[HISS] Cm3CdO4 (space group R-3m): magnetic moment = 0.00 μB/atom